Cs4Sn3Br10 (I4/mmm) by r²SCAN+rVV10 => occupied Br 4p band centre relative to the VBM -3.62 eV
AcTeCl (Pnma) by r²SCAN+rVV10 => occupied Te 5p band centre relative to the VBM -1.37 eV, Cl 3p orbital occupancy per atom 5.3, occupied Cl 3p band centre relative to the VBM -4.33 eV